Computed values

| crystal | symmetry | system | method | remark | formation energy [eV/atom] |
|---|---|---|---|---|---|
| hexagonal MgVAsP | P-6m2, #187 | superlattice with 2/2 periodicity | DFT-PBEsol | doubtful: it includes the strain energy of another functional's geometry | -0.45 |
| trigonal ordered Ba0.5Sr0.5PtAs | P-3m1, #164 | - | DFT-PBEsol | - | -0.98 |
| tetragonal Pt2NiPdSi2 | P-4m2, #115 | superlattice with 2/2 periodicity | MACE-MPA-0 (machine-learned potential) | - | -0.64 |
| trigonal ordered ZnS0.5Se0.5 | P3m1, #156 | - | PET-MAD-S 1.6 (machine-learned potential) | - | -0.93 |
| cubic Mo6AlIr | Pm-3, #200 | superlattice with 1/1 periodicity | PET-MAD-S 1.6 (machine-learned potential) | - | -0.22 |
| tetragonal ordered Mg0.5Zn0.5S0.25Se0.5Te0.25 | P-42_1m, #113 | superlattice with 2/2 periodicity | DFT-PBE | - | -0.91 |
| monoclinic SnPbCSi | Pm, #6 | superlattice with 4/4 periodicity | DFT-r2SCAN | - | 0.85 |
| BiSbS3 | - | two-dimensional crystal | PBE+D3(BJ) | - | -0.34 |
| hexagonal NbWSe4 | P-6m2, #187 | - | DFT-r2SCAN | doubtful: it includes the strain energy of another functional's geometry | -0.74 |
| tetragonal TiSnSi2Ge4 | P-42m, #111 | superlattice with 1/1 periodicity | DFT (LDA) | doubtful: it includes the strain energy of another functional's geometry | 0.23 |
| trigonal VMoSSeTe2 | P3m1, #156 | superlattice with 2/2 periodicity | PBE+D3(BJ) | - | -0.54 |
| trigonal Au2Ni2Pd2InGe | P3m1, #156 | superlattice with 2/2 periodicity | PET-OMat-S (machine-learned potential) | - | 0.06 |
| rhombohedral Hf2ZrSnH8 | R-3m, #166 | superlattice with 2/2 periodicity | DFT-r2SCAN | - | -0.26 |
| TaS2 | - | sheet | PET-MAD-S 1.6 (machine-learned potential) | doubtful: it includes the strain energy of another functional's geometry | -1.20 |
| tetragonal Al2AsPS4Se4 | P-4, #81 | superlattice with 2/2 periodicity | PBE+D3(BJ) | - | -0.43 |
| trigonal HfMoN2 | P-3m1, #164 | - | DFT (LDA) | doubtful: it includes the strain energy of another functional's geometry | -1.27 |